Calculated properties

compound & system & theory & remark & result \\
\hline
Ge(100)-(2×1), with one H on each dimer atom, after replacing 6.3 H per nm² by Br & 1.28 nm² cell & r2SCAN+rVV10 & - & mean Bader charge per added bromine atom bonded to 1 Ge -0.42 e; average Br–Ge bond length of added Br bonded to 1 Ge 2.302 Å \\
bare Nb(110) following oxygen adsorption, 13.0 × 10¹⁴ cm⁻² O added & surface area of 0.92 nm² per cell & r2SCAN+rVV10 & - & mean Bader charge per added oxygen atom bonded to 3 Nb -1.21 e; average O–Nb bond length of added O bonded to 3 Nb 2.046 Å \\
HF-dosed β-Si$_{3}$N$_{4}$(0001) with 6.0 nm⁻² OH and 6.0 nm⁻² NH, at HF coverage 4.0 nm⁻² & surface area of 1.50 nm² per cell & r2SCAN+rVV10 & a rebuilt layer, which a real surface needn't reach; the starting surface has a lower form & mean Bader charge per added fluorine atom bonded to 1 Si -0.88 e; average F–Si bond length of added F bonded to 1 Si 1.592 Å \\
H adsorbed on clean ZrN(100), coverage 7.2 nm⁻² & surface area of 0.84 nm² per cell & r2SCAN+rVV10 & a rebuilt layer, which a real surface needn't reach & mean Bader charge per added hydrogen atom bonded to 2 Zr -0.55 e; average H–Zr bond length of added H bonded to 2 Zr 2.095 Å \\
hydroxylated, reconstructed SrO-terminated (001) surface of tetragonal SrTiO$_{3}$, with OH bridging two Sr and lattice OH, after adsorbing 0.8 HF per nm² & surface area of 1.21 nm² per cell & r2SCAN+rVV10 & a rebuilt layer, which a real surface needn't reach & mean Bader charge per added fluorine atom bonded to 2 Sr -0.85 e; average F–Sr bond length of added F bonded to 2 Sr 2.454 Å \\
bare Mo(211) following sulfur adsorption, 8.3 × 10¹⁴ cm⁻² S added & surface area of 0.97 nm² per cell & r2SCAN+rVV10 & a rebuilt layer, which a real surface needn't reach; r2SCAN+rVV10's magnetism here may be an artefact & mean Bader charge per added sulfur atom bonded to 3 Mo -0.81 e; average S–Mo bond length of added S bonded to 3 Mo 2.407 Å \\
bare Ta(110) following oxygen adsorption, 4.3 × 10¹⁴ cm⁻² O added & surface area of 0.92 nm² per cell & r2SCAN+rVV10 & - & mean Bader charge per added oxygen atom bonded to 3 Ta -1.28 e; average O–Ta bond length of added O bonded to 3 Ta 2.036 Å \\
(010) surface of NiSi (indexed in Pnma with b as the shortest axis), initially clean, following adsorption of 7.1 sulfur atoms per nm² & surface area of 1.13 nm² per cell & r2SCAN+rVV10 & a rebuilt layer, which a real surface needn't reach; the starting surface has a lower form & Bader charge averaged over added S bonded to 1 Ni and 2 Si -1.10 e; mean S-Ni bond length for added S bonded to 1 Ni and 2 Si 2.291 Å; mean d(S–Si) for added S coordinated to 1 Ni and 2 Si 2.266 Å \\